Calculated properties

Task: estimate the DFT (PBE) result for CuMgCaS3 [P-62c].
Answer: energy relative to the P-6 ordering 31.97 meV per atom